Calculated properties

According to SevenNet-l3i5 (machine-learned potential), Nb3VC2N2 (P3m1, #156) has a formation energy of -0.5 eV/atom.
According to DFT (PBEsol), beta-Lu2Si2O7 has a formation energy of -3.3 eV/atom.
According to DFT (PBE), a 2D slab of TaMoS4 (Pm, #6) (1 layer thick) (remark: doubtful: it includes the strain energy of another functional's geometry) has a formation energy of -1.0 eV/atom.
According to MACE-MPA-0 (machine-learned potential), In2Al8P5SbAs4 (Cm) has a formation energy of -0.4 eV/atom.
According to r²SCAN+D3(BJ), a 2D slab of NbMoReS6 (Cm, #8) (1 layer thick) has a formation energy of -1.0 eV/atom.
At the PET-OMAD-S (machine-learned potential) level, ordered PtGe0.5Si0.5 (Pmma, #51) shows a formation energy of -0.5 eV/atom.
According to PW91, Na2TiO3 (C2/c) (remark: doubtful: it includes the strain energy of another functional's geometry) has a formation energy of -2.5 eV/atom. In experiments on Na2TiO3 (A), the formation enthalpy is -1576.1 kJ/mol (298 K).
According to WC, HgAs2O6 (P-31m, #162) (remark: doubtful: it includes the strain energy of another functional's geometry) has a formation energy of -1.1 eV/atom.
At the PBE+D3(BJ) level, a sheet of ZrSnSe2S2 (P2/m) (1 layer) shows a formation energy of -0.8 eV/atom.
At the DFT (PBE) level, MgMnS2 (Cm, #8) (remark: not the ground state) shows a formation energy of -0.8 eV/atom.
At the DFT-LDA level, ordered Cd0.6Zn0.4S0.6Se0.4 (R3m, #160) (remark: doubtful: it includes the strain energy of another functional's geometry) shows a formation energy of -0.6 eV/atom.
At the DFT (PBE) level, HfTaSi2 (R-3m) (remark: doubtful: it includes the strain energy of another functional's geometry) shows a formation energy of -0.4 eV/atom.